DFT results

Formula; Space group; Case; Method; Remark; Density of states within about 0.2 eV of the Fermi energy [states/eV per atom]
W3GeSi5; Fmm2; uniaxially strained by -2% along [001]; DFT (PBE); doubtful; 0.090